DFT results

cubic GaP(111)A with an α-Al(111) overlayer, coincidence cell 4 by r2SCAN+rVV10 (remark: this method failed a lab check: work of separation) -> W$_{sep}$ 1.53 J m⁻²